First-principles data

HSE06-D3(BJ)//r²SCAN+rVV10 run on OH-functionalized amorphous SiO₂ (4.1 groups/nm²), reaction O-H* + O-Pd(acac)* → (O)2Pd* + Hacac (later ligand exchange; following O-H* + Pd(acac)2 → O-Pd(acac)* + Hacac; the grafted Pd is bonded to one O and one OH of the surface), slab area 1.45 nm² per cell (remark: one patch of a glass that a learned potential made) finished: calculated thin-slab E_g at the TS including surface states = 4.11 eV
r2SCAN run on hexagonal V₂AlC (No. 194), MAX-phase structure under uniaxial tensile stress along [21̄1̄0], lateral and shear stresses relaxed to zero (remark: run without spin, though a magnetic state lies lower at the highest stress; past the first instability in r2SCAN) finished: Cauchy stress at 20% tensile strain = 33.4 GPa, Cauchy stress at 22.5% tensile strain = 34.2 GPa, Cauchy stress at 25% tensile strain = 34.2 GPa, Cauchy stress at 27.5% tensile strain = 22.2 GPa
LAK on r²SCAN geometries run on indium gallium oxide (amorphous, 1 In per 1 Ga), O atom (bonded to 1 In and 2 Ga; 2.70 Å from the defect) at an O vacancy holding one H (charge -1; as H on metal; the missing O was bonded to 1 In and 2 Ga; nearest metals Ga at 2.0 Å, Ga at 2.2 Å, In at 2.3 Å, In at 2.8 Å and In at 3.5 Å) (remark: such values missed their lab check; a learned potential made the glass; metals trap two of the electrons, and in HSE06 such forms are almost never as stable as charge +1; includes a lasting rearrangement of the glass) finished: NQCC C_Q for ¹⁷O = 5.38 MHz
transition-state theory on RPBE with PBEsol's prefactor run on single Co adatom on the Ru(0001) surface alloy with 25 at.% Ge in the outermost layer (remark: not checked against measurements; the added element's arrangement is assumed) finished: hopping rate per path in the easiest direction at 25 °C = 1.4e+08 s⁻¹, hopping rate per path in the easiest direction at 100 °C = 1e+09 s⁻¹, hopping rate per path in the easiest direction at 250 °C = 1.1e+10 s⁻¹, hopping rate per path in the easiest direction at 400 °C = 3.8e+10 s⁻¹
harmonic transition-state theory on r²SCAN+rVV10//rev-vdW-DF2 run on CH₃C(CH₂)O* dissociation to CH₂C(CH₂)O* + H* at the (111) surface of platinum (remark: the same calculation in rev-vdW-DF2 missed its lab check on barriers) finished: log10 k_fwd (s⁻¹) at 200 °C = 7.0, log10 k_fwd (s⁻¹) at 300 °C = 7.9, log10 k_fwd (s⁻¹) at 400 °C = 8.5, lg(k_rev/s⁻¹) at 300 °C, site-normalised, unit coverages = 3.9
r2SCAN run on hexagonal La₂O₃, Ge incorporated on the La sublattice, total spin moment of 0 μB in the -1 charge state and 1 μB in the -2 charge state (remark: one charge is never the lowest (negative U); such values missed their lab check) finished: relaxation energy in charge state -1, from the equilibrium geometry of charge state -2 = 1.89 eV
r²SCAN+rVV10 run on (101̄4) CoCl₂ with one additional CoCl₂ unit, added Co atom (originally bonded to 4 Cl) carrying 2 PEt3, 1.49 nm^2 surface supercell (remark: another spin state is close in energy) finished: Bader charge on Co = 0.93 e, Σq_Bader over the ligands = 0.48 e, outward relaxation of the Co atom = 1.58 Å, length of the shortest bond between Co and a surface atom = 2.24 Å, remaining back-bond count of the Co atom to the surface = 2
r²SCAN+rVV10 run on a-InGaZnO₄ with 6.9 surface OH sites per nm², band of the bend of OH bonded to two Zn (mixed with the bend of OH bonded to Ga; the higher in wavenumber of 2 such; one mode per cell) at the reacting site after the step O-HfCl3* + H2O → O-HfCl2(OH)* + HCl (earlier: HfCl4 binds at O-H and loses Cl as HCl), supercell cross-section 1.2 nm² (remark: such values missed their lab check in r2SCAN+rVV10; one small patch, and a learned potential made the glass; other bonds also changed, which the equation doesn't show; the product may have lower forms) finished: harm. freq. = 907 cm^-1, harmonic frequency of the deuterated isotopologue (D replacing H) = 675 cm^-1
LAK on r²SCAN geometries run on P-site-doped GaP (F-43m) with 7.7×10²⁰ Se atoms per cm³ (3.12% of that sublattice), periodic dopants in the neutral charge state, lattice vectors of the r2SCAN-relaxed undoped host, spin-orbit effects omitted (remark: not checked against measurements) finished: E_F − E_C (rigid-band approximation, undoped host at the same electron concentration) = 0.212 eV, DOS(E_F) of the pristine host under equivalent rigid-band electron doping = 5.9e+21 per eV per cm³
harmonic transition-state theory on optB88-vdW//rev-vdW-DF2 run on Al(CH₃O)I₂* → AlI₂* + CH₃O* step on Al-terminated D0₂₃ ZrAl₃(110) (remark: the same calculation in rev-vdW-DF2 missed its lab check on barriers) finished: log10 k_fwd (s⁻¹) at 200 °C = 5.0, log10 k_fwd (s⁻¹) at 300 °C = 6.4, log10 k_fwd (s⁻¹) at 400 °C = 7.4, lg(k_rev/s⁻¹) at 300 °C, site-normalised, unit coverages = 8.8, log10 of the reaction probability per gas-surface collision at 300 °C = 0.0
r²SCAN+rVV10 run on Pca2₁ Hf₀.₇₅Zr₀.₂₅O₂ with 12.5% Sc on cation sites, compensated by vacancies on 3.12% of O sites, zero external stress, one special quasi-random Hf₂₁Zr₇Sc₄O₆₂ cell, domain-wall-free switching with interchange of the spacer and polar layers finished: transition-state cell volume normalised by the number of cation sites = 33.30 Å³, calculated band-gap energy (at the transition state) = 4.40 eV
BEEF-vdW on rev-vdW-DF2 geometries run on bare θ-TaN(0001), ending in Ta, ordered monolayer of the carboxylic acid C7H6O2 (R-COOH → RCOO* + ½ H2, R = phenyl) (remark: this kind of calculation missed its lab check; at one density or more, a carboxylate has bent over, and binds through its carbon too; at one density or more, a packing with broken molecules is lower, so the layer may not last; at one density or more, a ring has leant over, and binds through its carbons) finished: grafting density giving the lowest per-molecule energy (of 3.36, 3.84 and 4.48) = 3.36 molecules/nm²
LAK on r²SCAN geometries run on a-In–Ga–Zn–O with cation ratio In:Ga:Zn = 4:2:3, O atom (bonded to 4 In; 3.74 Å from the defect) at an O vacancy with one H 3.4 Å away (charge -1; as H on metal; the missing O was bonded to 1 In, 1 Ga and 2 Zn; the metals nearest to the vacant site are In at 1.4 Å, In at 2.1 Å, In at 2.1 Å, Zn at 3.0 Å and Ga at 3.4 Å) (remark: such values missed their lab check; a learned potential made the glass; metals trap two of the electrons, and in HSE06 such forms are almost never as stable as charge +1) finished: NQCC C_Q for ¹⁷O = 1.71 MHz
r²SCAN+rVV10 run on H-terminated Si(110) (apart from the reaction site), band of the Si-C stretch of CH3 bonded to Si (mixed with the wag of SiH2 bonded to C and Si; one mode per cell) at the reacting site before the step SiH2CH3* → SiH* + CH4(g) (at two bonded surface atoms (Si-SiH2CH3 and Si-H)), supercell cross-section 1.3 nm² finished: contribution of the assigned motion to the band = 75 %
PBEsol on HSE06 geometries run on HfZrO₄ (No. 7), La incorporated on the Hf sublattice neighboring W incorporated on the Hf sublattice, polar orthorhombic phase, Hf and Zr in alternate (001) planes, charge -2, spin 3/2, about C1 symmetry, nucleus: O with 2 Zr at 2.06 to 2.19 Å, 1 W at 2.16 Å and 1 La at 2.47 Å, 2.16 Å from the atom with the most spin finished: ¹⁷O isotropic hyperfine coupling constant = -2.81 MHz, ¹⁷O dipolar hyperfine coupling T (A∥ = a_iso + 2T) = 1.41 MHz, ¹⁷O nuclear quadrupole coupling e²Qq/h = -1.41 MHz, integrated spin magnetization in the atom's Voronoi volume = 0.085 electrons
HISS run on theta-Al2O3 (C2/m), vacancy of O, on the O site with 3 Al neighbours at a mean 1.83 Å, net spin 0 μB at charge +2 and 1 μB at charge +1 (remark: one charge is never the lowest (negative U); one vibration describes it poorly; such values missed their lab check) finished: Huang–Rhys factor on the q = +2 potential energy surface, starting from the q = +1 structure = 64, ħΩ (charge +2, +2/+1 configuration coordinate) = 37 meV, Huang–Rhys factor on the q = +1 potential energy surface, starting from the q = +2 structure = 54, ħΩ (charge +1, +2/+1 configuration coordinate) = 40 meV, 0 K emission peak width (FWHM) for capture of a CBM electron by the +2 charge state = 0.50 eV, PL band width W(0 K) for hole capture by the +1 state = 0.65 eV
G0W0@ωB97X-D3(BJ)//ωB97X-D3(BJ) run on gaseous Si(OMe)3, name: trimethoxosilicon (remark: not checked against measurements) finished: BE of occupied level 13 (levels counted from the highest, degeneracies grouped) = 22.6 eV, BE of occupied level 14 (levels counted from the highest, degeneracies grouped) = 22.9 eV, BE of occupied level 15 (levels counted from the highest, degeneracies grouped) = 30.9 eV, BE of occupied level 16 (levels counted from the highest, degeneracies grouped) = 31.7 eV
HSE06 on r²SCAN geometries run on a-In–Ga–Zn–O with cation ratio In:Ga:Zn = 3:2:1, O atom (bonded to 1 In and 2 Ga at 1.86 to 2.21 Å), quenched sample no. 4, free of defects (remark: such values missed their lab check; a learned potential made the glass) finished: NQCC C_Q for ¹⁷O = 5.33 MHz
ωB97M-V/SMD//B3LYP-D4 with no outer waters run on the aqueous conversion of [TiF2(OH)2(H2O)2]⁻ (distorted octahedral, doublet) to [TiF2(OH)2(H2O)]⁻ (trigonal bipyramidal, doublet), balanced by liquid water (remark: not checked against measurements) finished: standard ΔG at 25 °C = -0.3 kJ/mol
HSE06 on r²SCAN geometries run on gallium zinc oxide (amorphous, 1 Ga per 2 Zn), O atom (bonded to 2 Ga and 2 Zn at 1.87 to 2.25 Å), quenched sample no. 7, free of defects (remark: such values missed their lab check; a learned potential made the glass) finished: NQCC C_Q for ¹⁷O = -4.16 MHz
PBEsol ΔSCF on r²SCAN+rVV10 geometries run on bare wurtzite ZnO(101̄0) surface, surface O atom (bonded to 2 Zn, and to Si of the adsorbate; level with the adsorbate-free surface's top heavy atom) beside reacted Si2H6 (split into H4Si2 (on O and Zn) and 2 × H (on Zn)), surface coverage 0.75 nm⁻² (remark: its lab check passed, but had no case like this; other products may be lower) finished: E_B(O 1s) (adsorbate-free surface E_vac = 0, calibrated to one experimental line) = 536.68 eV, ΔE_B(O 1s) relative to the substrate line = 1.07 eV
r2SCAN run on Ni substituting for Sc at the coincidence interface of Al3Sc(111) with Ti(0001), one solute atom per 0.87 nm², matched at 1:4 surface cells, rotated by 0°, Ti strained by -1.6% and -1.6% (remark: not checked against measurements; an idealized interface, with no sites tried inside the Ti; the conductor would break within itself first) finished: free-surface segregation energy from a substitutional site in bulk Al₃Sc (negative if bound), solute on the Al₃Sc fracture surface = -0.48 eV
r²SCAN+rVV10 run on Pca2₁ ZrO₂ with 6.25% Ga on cation sites, compensated by vacancies on 1.56% of O sites, polar-phase (001) in-plane lattice, ε_∥ = -1%, this phase in its lowest-energy epitaxial orientation, single quasirandom Zr₃₀Ga₂O₆₃ supercell finished: cell volume normalized per cation site = 33.27 Å³, half the trace of the in-plane stress tensor (tensile positive) = -4.3 GPa
RPBE on r²SCAN geometries run on Ta-site Re in amorphous Ta₅₀C₂₅N₂₅, site-averaged (remark: not checked against measurements; a learned potential made the glass; sites were chosen for an easy hop of the host's atom) finished: binding energy of the solute–V_Ta pair at neighbouring sites (positive = bound) = -0.26 eV, energy barrier for hopping into an adjacent Ta vacancy = 1.36 eV, Q − Q_self for the vacancy hop, with Ta as the self-diffusing atom (barrier difference less binding) = 0.37 eV